Computed values

At the r2SCAN+rVV10//rev-vdW-DF2 level, the formation of surface-bound C6H6 and O from adsorbed cyclo[CH(O)CHCHCHCHCH] on Ru(10-11) (remark: not checked against measurements) shows an energy change of the surface reaction, each species adsorbed on its own of -1.21 eV.